DFT results

At the DFT (r2SCAN) level, an O atom (neighbours Ga at 1.82 Å (which has 3 O), Zn at 1.92 Å (4 O), Ga at 1.95 Å (5 O); 2.71 Å from the defect) at interstitial H (charge -1; as H on metal; nearest metals Ga at 1.6 Å, Zn at 1.8 Å, Ga at 3.0 Å, Zn at 3.2 Å and Ga at 3.3 Å) in low-density a-InGaZnO<sub>4</sub> model with ρ = 5.24 g·cm⁻³ (remark: not checked against measurements; a learned potential made the glass; usually not the lowest form at this charge; without the cell's charged background, about 0.2 eV higher per unit of positive charge; with the core hole its sign may differ) shows an initial-state O 1s core-level binding energy shift relative to the O average in the defect-free film of -0.27 eV and an initial-state chemical shift of the O 1s XPS binding energy from the same atom's defect-free value of -0.29 eV.